First-principles data

When a chlorine substitutional on carbon next to a vanadium substitutional on silicon in 4H-SiC (4H polytype, charge -1, spin 3/2, on the hexagonal site of C and the hexagonal site of Si, about Cs symmetry, nucleus: Si with 4 C at 1.85 to 1.90 Å, 2.78 Å from the atom with the most spin, mean of 2 alike) is calculated with PBEsol on HSE06 geometries (remark: the isotropic part lacks core polarization), the isotropic ²⁹Si hyperfine coupling a is -9.26 MHz and the axial ²⁹Si hyperfine coupling b (A∥ = a + 2b) is 0.81 MHz.